Simulation summary

formula, case, theory, remark, saddle-point distance R(H···P) of the bond formed in the reaction [Å], saddle-point distance R(As···P) of the bond formed in the reaction [Å], saddle-point distance R(As···H) of the bond broken in the reaction [Å]
otherwise clean GaP(110), "reaction AsH2* → AsH* + H* (decomposition of an adsorbed fragment; the group's H moves to a surface P atom that is three or more bonds from its site, and its As atom bonds to a surface P atom that is three or more bonds from its site) at two bonded surface atoms (Ga-AsH2 and P-H), 1.25 nm² cell", r²SCAN+rVV10, the saddle may be that of another motion, 1.44, 3.42, 2.48